Simulation summary

When Ta2Mn3Au (space group P63/mmc) is calculated with DFT (PBEsol), the frequency of the lowest Γ-point optical mode (negative values denote imaginary frequencies) is 56.04 cm-1.
When HfNbCSn (space group P-3m1) is calculated with PET-OMAD-S (machine-learned potential), the frequency of the lowest Γ-point optical mode (negative values denote imaginary frequencies) is 58.80 cm-1.
When In₂Al₃P₄Sb (space group Cm, #8) is calculated with PET-MAD-S 1.6 (machine-learned potential), the frequency of the lowest Γ-point optical mode (negative values denote imaginary frequencies) is 56.73 cm-1.
We ran DFT (PBEsol) on a sheet of ZrS2 (on the lattice of SnS2) and found that its frequency of the lowest Γ-point optical mode (negative values denote imaginary frequencies) is 159.0 cm-1.
When FePtPd₁₄ (space group Amm2, #38) is calculated with PET-OMat-S (machine-learned potential), the frequency of the lowest Γ-point optical mode (negative values denote imaginary frequencies) is 53.02 cm-1.
We ran HSE06+D3 on C6H6N2O2 (space group Pna21) and found that its frequency of the lowest Γ-point optical mode (negative values denote imaginary frequencies) is 36.04 cm-1.
When TaW₂Mo₁₃ (space group P4/mmm, #123) is calculated with DFT (PBEsol), the frequency of the lowest Γ-point optical mode (negative values denote imaginary frequencies) is 124.0 cm-1.
When HfPtGe (space group P6̄2m, #189) is calculated with PET-MAD-S 1.6 (machine-learned potential), the frequency of the lowest Γ-point optical mode (negative values denote imaginary frequencies) is 43.16 cm-1.
When Ba₂CdSeO₆ (space group Fm3̄m, #225) is calculated with DFT (PBEsol), the frequency of the lowest Γ-point optical mode (negative values denote imaginary frequencies) is 40.84 cm-1.
When CaCd2S3 (space group C2/m) is calculated with DFT (r2SCAN), the frequency of the lowest Γ-point optical mode (negative values denote imaginary frequencies) is 70.44 cm-1, the orientationally averaged electronic relative permittivity εr,∞ is 6.399 and the mean long-wavelength refractive index is 2.530.
We ran DFT (PBEsol) on RuSbP (space group Pmn21) and found that its frequency of the lowest Γ-point optical mode (negative values denote imaginary frequencies) is 94.37 cm-1.
When Co₅WSi₄ (space group P4/mmm, #123) is calculated with DFT (PBEsol), the frequency of the lowest Γ-point optical mode (negative values denote imaginary frequencies) is 71.74 cm-1.
We ran DFT (PBEsol) on WRh₂Al (space group P4/mmm, #123) and found that its frequency of the lowest Γ-point optical mode (negative values denote imaginary frequencies) is 143.6 cm-1.
We ran SevenNet-l3i5+D3(BJ) (machine-learned potential) on Zn₃SiS₂F₆ (space group P3̄m1, #164) and found that its frequency of the lowest Γ-point optical mode (negative values denote imaginary frequencies) is -99.65 cm-1.
We ran PET-MAD-S 1.6 (machine-learned potential) on MgZnS2 (space group P3m1) and found that its frequency of the lowest Γ-point optical mode (negative values denote imaginary frequencies) is 79.86 cm-1.
When W₂MoCo₂Si₄ (space group P3m1, #156) is calculated with DFT (PBEsol), the frequency of the lowest Γ-point optical mode (negative values denote imaginary frequencies) is 82.59 cm-1.